First-principles data

* low-cristobalite SiO2(101) (single-silanol coverage: 4.9 nm⁻²), band of the bend of OH bonded to Si (mixed with the Si-O stretch of OH bonded to Si; motion of the slab's own bonds; 2 modes per cell) at the reacting site before the step O-HfI3* + H → O-HfI2* + HI (earlier: HfI4 binds at O-H and loses I as HI), cell area 1.6 nm²: rev-vdW-DF2 (remark: such values missed their lab check in r2SCAN+rVV10; less sure, as it couples to atoms that were held) intensity-weighted band center in the harmonic approximation 852 cm-1
* HfO2(-111) (monoclinic, hydroxylated, 2.3 terminal OH nm⁻² + 2.3 bridging OH nm⁻²), C atom (bonded to O and 2 C; one of 2 alike) of intact adsorbed 2,2,6,6-tetramethyl-3,5-heptanedione (enol), coverage 0.57 × 10¹⁴ cm⁻²: r2SCAN on r2SCAN+rVV10 geometries (remark: at best metastable, as a reacted form is lower; less sure, as electrons probably drifted into a level that the hole pulls down) q_Bader(C) with the core hole (hole charge included) -0.47 e, adsorbate's uptake of Bader electrons in response to core ionisation (overstates the charge transfer) 0.15